Within DFT (PBEsol), F at the Σ = 9 (221)[1-10] symmetric tilt grain boundary in fcc Ir (solute coverage 1.13 atoms/nm²) (remark: the same calculation in r2SCAN missed its lab check) is found to have a segregation energy from its most stable site in bulk Ir (negative if bound) (most stable site) of -1.73 eV.